Computed values

## Ta2Pd3Ru3Si4 in I4/mmm
r²SCAN+D3(BJ)-ATM results
N(E) within ~0.4 eV of EF: 0.613 states/eV per atom
ΔH_mix relative to TaRu₃Si₂ (P4/mmm) and TaPd₃Si₂ (P4/mmm): 49.40 meV/atom